First-principles data

Q: What does HISS give for defect complex V_O + 2 Cl near the heterointerface of an amorphous Al2O3 film on amorphous InGaZnO4 (d_int = 0.2 Å (in a-InGaZnO4, from interface #1)) (remark: one site in one model; shallow levels aren't counted)?
A: The stable charge state q at E_F = E_V (amorphous InGaZnO4) is 2 e and the stable charge state at the CBM of amorphous InGaZnO4 is 0.00 e.

Q: What does HISS give for a near-interface O vacancy with 2 N substituting for 2 adjacent O in model 2 of a-SiO2 on a-InGaZnO4 (d_int = 1.2 Å (in a-InGaZnO4, from interface #1)) (remark: one site in one model; shallow levels aren't counted; includes a wider rearrangement of the stack)?
A: The stable charge state q at E_F = E_V (amorphous InGaZnO4) is 3 e and the stable charge state at the CBM of amorphous InGaZnO4 is 0.00 e.